Simulation summary

Within hybrid DFT (HSE06), SnPbGe4 (Imm2) is found to have a calculated band gap of 0.00 eV.
Within PET-OMat-S (machine-learned potential), ScCu2GaO4 (P-3m1) is found to have a Hill shear modulus of 42.96 GPa, an E_VRH of 116.9 GPa, a single-crystal elastic constant C11 of 195.7 GPa, a single-crystal elastic constant C12 of 76.37 GPa, a single-crystal elastic constant C13 of 96.88 GPa and a single-crystal elastic constant C33 of 393.0 GPa.
Within r2SCAN+rVV10, W2TiMoTe8 (No. 187) (remark: without LO-TO splitting) is found to have a highest-frequency Γ mode without LO–TO splitting of 299 cm-1.
La4SnSe3 (No. 139) ([100] axis strained uniaxially by -0.8%) was studied in MACE-MPA-0 (machine-learned potential), where its lowest zone-centre optic mode frequency (negative when imaginary) equals 61.76 cm-1.